Simulation summary

crystal, symmetry, theory, result
CaTiOF₄, Pc, r²SCAN, volume per atom 13.9 Å³ per atom
La2Ni2I, P63/mmc, r²SCAN, formation energy -0.77 eV atom⁻¹